First-principles data

| Crystal | Space group | Case | Method | γ_surf [J/m^2] |
|---|---|---|---|---|
| tetragonal SrAu2Si2 | #139 | (101) face | PBE | 0.77 |
| half-Heusler MgCuSb | F-43m | (331) surface | r2SCAN | 0.94 |